DFT results

Task: estimate the PBE0-D3(BJ)//ωB97X-D3(BJ) result for the gas-phase ion-pair formation e⁻ + ZnEt2(PMe3) → ZnEt(PMe3)⁺ + C2H5⁻ + e⁻ (remark: not checked against measurements).
Answer: thermochemical threshold at 0 K 7.47 eV

Q: What does a collision-limit estimate on CCSD(T)//PBE0-D3(BJ) give for the gas-phase reaction Sc(allyl)3 → Sc(allyl)2 + allyl (remark: not checked against measurements; the program warned about an electronic state)?
A: The log₁₀ of the upper-bound high-pressure-limit rate coefficient in s⁻¹ at 200 °C is -14.4, the log₁₀ of the upper-bound high-pressure-limit rate coefficient in s⁻¹ at 300 °C is -8.5 and the log₁₀ of the upper-bound high-pressure-limit rate coefficient in s⁻¹ at 400 °C is -4.4.

Q: What does LAK on r2SCAN geometries give for an O atom (bonded to 3 Ga; 3.26 Å from the defect) at an O vacancy (charge 0; the missing O was bonded to 3 Ga; nearest metals Ga at 1.1 Å, Ga at 1.7 Å, Ga at 2.6 Å, Ga at 3.1 Å and Ga at 3.5 Å) in amorphous Ga2O3 (remark: such values missed their lab check; a learned potential made the glass)?
A: The ¹⁷O QCC (C_Q) is 6.38 MHz.

Task: estimate the ωB97M-V/SMD//B3LYP-D4 result for the splitting of Sn(OH)3-OSn(OH)3 (model cluster for SnO2) at its Sn–O bond by aqueous HF with two etchant molecules taking part (3 further explicit waters, etchant at 1 mol/L, its parts already together, a path on which the metal first binds the new group) (remark: this method missed its lab check; the metal has fewer neighbors than in many solids, so may react far more easily than its film; the metal may hold too few waters; ωB97M-V's barriers on metals are below measured ones; forms with a further bridge, which can be much lower, were left out).
Answer: ΔG‡(25 °C, largest rise from reactants or any earlier minimum) 63.5 kJ mol⁻¹ and common logarithm of the transition-state theory (TST) rate per bond per second with 1 molar pre-associated etchant at 25 °C 1.7

Q: What does HSE06 give for the V_Hf center (V = vanadium) in free-standing monolayer HfSe2 (1T polytype) (remark: a charge is only barely stable)?
A: The lowest-energy charge state for a mid-gap Fermi level is -1 e, the stable charge state, max. is 0.00 e and the q_min (stable charge states) is -2 e.

Q: What does rev-vdW-DF2 give for 1T-SnS2 (monolayer, free-standing), defect: F adatom (remark: the same atoms are lower as another defect; not checked against measurements)?
A: The binding energy of the free neutral atom to the sheet (positive if bound) is 1.96 eV.

Task: estimate the ωB97M-V//r2SCAN+rVV10 result for the reaction [CH3O3S]* + MoO2Cl2 → Cl* + [CH3O3S]MoO2Cl at a full inhibitor layer of methanesulfonic acid (bound by MeSO3H + NH2* → CH3SO3* + NH3; 3.4 per nm²) on amorphous Si3N4 surface with 4.3 NH2 nm⁻² and 4.3 NH nm⁻² (1.16 nm² cell) (remark: not checked against measurements; from a constrained structure, not a true saddle; its edge-sharing tetrahedra may be unusually reactive; one patch of a glass that a learned potential made; the slab has a lower form).
Answer: transition-state energy relative to the separated reactants 1.52 eV and barrier height measured from the adsorbed state 2.38 eV

Q: What does PBEsol ΔSCF on r2SCAN+rVV10 geometries give for a surface Hf atom (bonded to 6 O, and to Cl of the adsorbate; 1.8 Å below the adsorbate-free surface's top heavy atom; one of 3 alike) beside reacted HfCl4 (split into Cl3Hf (on Hf and O) and Cl (on Hf)) on hydroxylated monoclinic HfO2(-111), with 2.3 terminal OH and 2.3 bridging OH per nm² (coverage 0.76 per nm²) (remark: its lab check passed, but had no case like this; its calibration, in a metal, may not carry over; other products may be lower; less sure for a transition metal in a compound)?
A: The Hf 4f7/2 core ionization energy (relative to the vacuum level of the surface with no adsorbate, calibrated using one experimental peak) is 21.06 eV.

Q: What does PBEsol + Landauer transport give for Si substituting for Ti at the asymmetric 82° grain boundary (-1 3 -2)/(-1 0 1) in C54 TiSi2 (lowest arrangement found, 2.48 antisite atoms per nm², with a the shortest axis and c the longest) (remark: the same calculation in r2SCAN missed its lab check on pure metals' clean boundaries)?
A: The areal resistance is 2.25 fΩ m², the mean electron reflectivity seen from the (-1 3 -2) grain is 58.4 %, the mean electron reflectivity seen from the (-1 0 1) grain is 59.4 % and the Landauer conductance per unit area is 0.2617 ×10¹⁵ S/m².

Q: What does r2SCAN give for Zr-doped layered hexagonal AlN with charge-compensating cation vacancies (Zr on 18.8%, vacancies on 6.25% of cation sites), layers held flat (stress-free, one quasi-random Al36Zr9N48 cell) (remark: not checked against measurements)?
A: The cell length a is 3.387 Å and the unit-cell edge c is 4.308 Å.

Q: What does HSE06 give for LaRhGe2 (space group Cmcm) (r2SCAN structure, axes c < a < b)?
A: The mean Fermi velocity v_F is 7.76 ×10⁵ m/s.

Task: estimate the DD-PBE0 on HSE06 geometries result for the As–vacancy pair (E center) (As(Si)–V(Si)) in diamond cubic silicon (space group Fd-3m) (charge 0, spin 1/2, about Cs symmetry, nucleus: As with 3 Si at 2.40 to 2.41 Å, part of the defect, 3.75 Å from the atom with the most spin) (remark: the isotropic part lacks core polarization).
Answer: ⁷⁵As isotropic hyperfine coupling constant a_iso 53.3 MHz and ⁷⁵As anisotropic HFCC (A∥ − A_iso)/2 1.39 MHz

Q: What does LDA on r2SCAN+rVV10 geometries give for a shorted capacitor of polar (Pca21) Hf0.5Zr0.5O2 (001) between RuAl(110) electrodes (8 cation planes thick, ordered alloy, CsCl-type RuAl strained to fit the film, abrupt single-domain model, polarization counted from cubic fluorite, polarized from bottom to top, with one O vacancy in the outermost layer at the top interface, one per 79 Å², neutral cell) (remark: not checked against measurements)?
A: The ΔE_vac (ref. O2, 0 K, uncorrected) is 4.09 eV.

Task: estimate the LAK on r2SCAN geometries result for an In atom (bonded to 4 O; to 6 O without the defect; 2.98 Å from the defect) at an O vacancy holding two H (charge 0; as two H on metals; the missing O was bonded to 3 In and 1 Zn; nearest metals In at 2.1 Å, In at 2.1 Å, In at 2.1 Å, In at 3.3 Å and In at 3.8 Å) in amorphous In-Ga-Zn-O (In:Ga:Zn = 4:1:1) (remark: such values missed their lab check, which had only other elements; a learned potential made the glass; includes a lasting rearrangement of the glass; the sign means little, as η is near 1).
Answer: C_Q(¹¹⁵In) -295 MHz

Task: estimate the PBEsol on r2SCAN+rVV10 geometries result for a wurtzite GaN(0001) film sandwiched between Si-terminated CoSi2(111) electrodes under short-circuit conditions (8 cation planes thick, fluorite-type CoSi2 strained to fit the film, abrupt single-domain model) (remark: the same calculation in HSE06 missed its lab check; an electrode reconstructed; a band edge is near the Fermi level in r2SCAN+rVV10, so carriers may spill into the film; in GaN, electron barriers came out too high and hole barriers too low).
Answer: n-type Schottky barrier with polarisation pointing away from the interface 0.03 eV, n-type SBH (polarization into the interface) 0.84 eV, hole injection barrier at the electrode from which the polarization points away 1.86 eV and hole SBH at the interface on the head side of the polarization vector 1.04 eV

Task: estimate the CCSD(T)//ωB97X-D3(BJ) result for the Br⁻ + LaBr2⁺ ion-pair channel of gas-phase LaBr3 under electron impact (remark: not checked against measurements).
Answer: thermochemical threshold at 0 K 7.35 eV

Task: estimate the TASK result for H-decorated O vacancy near the interface of amorphous HfO2 on amorphous In2O3 (0.0 Å into the amorphous HfO2 from interface 1) (remark: one site in one model; the glass itself may hold the carrier; the passivant doesn't stay bonded at the defect; includes a wider rearrangement of the stack; its depth differs with its charge; the same calculation in HSE06 missed its lab check).
Answer: (+3/+1) charge transition level above the a-In2O3 VBM 2.01 eV

Q: What does LAK + Boltzmann transport with a constant mean free path give for Td-niobium iridium tetratelluride (r2SCAN structure, axes a < b < c) (remark: the same calculation in r2SCAN missed its lab check; without dispersion, so weakly bound layers or chains may lie too far apart; its Fermi surface is small, so slight doping could change this greatly; so anisotropic that a polycrystal's value can lie far from the mean)?
A: The ordinary Hall coefficient R_0 at 295 K in a weak field parallel to a (negative for electron-like carriers) is 375 ×10⁻¹⁰ m³/C, the ordinary Hall coefficient R_0 at 295 K in a weak field parallel to b (negative for electron-like carriers) is 134 ×10⁻¹⁰ m³/C, the low-field ordinary Hall coefficient R_H at 295 K for B ∥ c is -302 ×10⁻¹⁰ m³/C and the direction-averaged ordinary low-field Hall coefficient R_H at 295 K (negative for electrons) is 68.7 ×10⁻¹⁰ m³/C.

Q: What does PBEsol give for diffusion of cadmium atoms along the Σ9 coincidence-site-lattice symmetric tilt boundary (221)[1-10] in fcc copper (remark: the same calculation in r2SCAN missed its lab check)?
A: The E_m of the Cd–vacancy complex on Cu sites, ∥ [1-10] is 0.79 eV, the E_m of the Cd–vacancy complex on Cu sites, ∥ [11-4] is 1.31 eV and the migration activation energy E_m of interstitial(cy) Cd parallel to [1-10] is 0.55 eV.

Q: What does optB88-vdW//rev-vdW-DF2 give for Al adatom on Ir(111) precovered with 11.6 Al atoms per nm² (1.03 nm² cell) (remark: the same calculation in rev-vdW-DF2 missed its lab check on clean surfaces; the surface itself rearranges; the layer rearranges into a higher form than its reference, and a lower one may exist; the search may have missed a lower arrangement of the layer)?
A: The E_f vs. bulk Al is -0.32 eV and the ΔE_ads relative to the clean surface (positive = weaker adsorption) is 0.98 eV.

Task: estimate the transition-state theory on ωB97M-V//PBE0-D3(BJ) result for the gas-phase reaction AgEt → AgH + C2H4 (remark: not checked against measurements).
Answer: log10 of the high-pressure-limit rate constant in s⁻¹ at 200 °C -10.6, log10 of the high-pressure-limit rate constant in s⁻¹ at 300 °C -6.4 and log10 of the high-pressure-limit rate constant in s⁻¹ at 400 °C -3.5

Q: What does rev-vdW-DF2 give for PH* → H* + P* on Rh(111) (remark: this method missed its lab check; the saddle is mainly another motion than the bond's breaking)?
A: The forward barrier E_a,fwd, referenced to the adsorbed reactant is 0.32 eV.

Task: estimate the B3LYP-D4/C-PCM result for the transition state in the aqueous oxidation of the Si-Si bond of Si(BH3⁻)(SiH3)(OH)-SiH3 (a cluster model of silicon with boron) by H2O2 (3 further explicit waters, etchant at 1 mol/L, one-step oxidation; at this point: 2 Si-O bonds form, Si-Si breaks, O-O breaks and 5 H transfers).
Answer: Si–Si distance to the leaving group 2.468 Å, magnitude of the imaginary vibrational frequency 585 cm^-1, Si···O distance for the bond being formed 2.764 Å and angle of the bond being formed to the leaving-group bond 47 °

Task: estimate the r2SCAN+rVV10 result for wurtzite Al0.67Sc0.33N carrying Be on the cation sublattice at 2.08% site occupancy and O on the anion sublattice at 2.08% site occupancy (stress-free, one quasi-random Al31Sc16BeN47O cell, single domain) (remark: this method missed its lab check).
Answer: piezoelectric tensor component d33 22.9 pm/V, piezoelectric tensor component d31 -8.1 pm/V, piezoelectric tensor component d15 -2.2 pm/V and film piezoelectric modulus d33,f under substrate clamping, along c 12.62 pm/V

Task: estimate the HSE06 result for a substitutional Se dopant (Se(Ge)) in α-germanium (net spin 0 μB at charge +2 and 1 μB at charge +1) (remark: such barriers missed their lab check, and real ones can be far lower).
Answer: electron capture barrier from Marcus theory (initial charge state +2) 2.21 eV, classical hole-capture energy barrier from the crossing of the configuration-coordinate curves, initial charge +1 0.70 eV and Marcus activation energy for hole capture by the defect in charge state +1 0.78 eV

Q: What does r2SCAN with spin–orbit coupling + Boltzmann transport with a constant relaxation time give for Hf2In5 (space group P4/mbm) (r2SCAN structure) (remark: the same calculation in r2SCAN missed its lab check on Hall coefficients for a constant mean free path; so anisotropic that a polycrystal's value can lie far from the mean)?
A: The ordinary Hall coefficient R_0 at 295 K in a weak field parallel to a (negative for electron-like carriers) is 6.20 ×10⁻¹⁰ m³/C, the low-field ordinary Hall coefficient R_H at 295 K for B ∥ c is 4.91 ×10⁻¹⁰ m³/C and the direction-averaged ordinary low-field Hall coefficient R_H at 295 K (negative for electrons) is 5.77 ×10⁻¹⁰ m³/C.

Q: What does rev-vdW-DF2 give for the band of the Si-O stretch of OH bonded to Si (mixed with the motion of the slab's own bonds; one mode per cell) at the reacting site after the step O-H* + SiMe3Cl → O-SiMe2Cl* + CH4 on amorphous SiO2 slab bearing 4.1 OH per square nanometer of surface (1.5 nm² cell) (remark: such values missed their lab check in r2SCAN+rVV10; one small patch, and a learned potential made the glass; the product may have lower forms; less sure, as it couples to atoms that were held)?
A: The harmonic frequency ω is 888 cm^-1.

Q: What does r2SCAN with spin–orbit coupling give for Li7Sn2 (space group Cmmm) (r2SCAN structure, axes c < a < b)?
A: The mean Fermi velocity v_F is 6.02 ×10⁵ m/s.

Q: What does RPBE give for Co adatom (single) on Co(0001), top layer Co_3Ge in composition (remark: the added element's arrangement is assumed)?
A: The d_min(adatom–Co) at the saddle point of the lowest-energy hopping path is 2.16 Å, the Δz from the clean surface's topmost atom, at the saddle point of the hop with the lowest activation energy is 1.43 Å, the q_Bader at the saddle point of the easiest hop is 0.06 e and the Hirshfeld spin moment (absolute value) of the diffusing adatom at the top of the lowest hopping barrier is 1.93 μ_B.

Q: What does transition-state theory with Eckart tunneling on ωB97M-V//ωB97X-D3(BJ) give for the gas-phase reaction CH3C(O)OH + Si(NH2)4 → NH3 + Si(NH2)3(OC(O)(CH3)) (second reactant: a molecular model of an amino group; surface modeled: silicon nitride) (remark: not checked against measurements; overstated, as the saddle lies below the reactants)?
A: The log10(k_∞/k_coll) at 100 °C is -3.4, the log10(k_∞/k_coll) at 200 °C is -3.9, the log10(k_∞/k_coll) at 300 °C is -4.2 and the log10(k_∞/k_coll) at 400 °C is -4.5.

Task: estimate the RPBE//rev-vdW-DF2 result for the reaction cyclo[CCHCHCHCH]* → cyclo[CCCHCHCH]* + H* on Al/Sc-terminated Al3Sc(111) precovered with 13.8 Al per nm² (1.16 nm² cell).
Answer: forward barrier E_a,fwd, referenced to the adsorbed reactant 1.07 eV and transition-state destabilization relative to the clean surface, both energies referenced to the gas (positive = less stable) 0.20 eV

Q: What does detailed balance with unit sticking on RPBE//rev-vdW-DF2 give for HfBr4(ads) on HfSi(210) (Si-term., b < c < a) (remark: the same calculation in rev-vdW-DF2 missed its lab check on binding energies)?
A: The log10 k_des(200 °C) in s⁻¹ is 6.6, the log10 k_des(300 °C) in s⁻¹ is 8.5 and the log10 k_des(400 °C) in s⁻¹ is 9.8.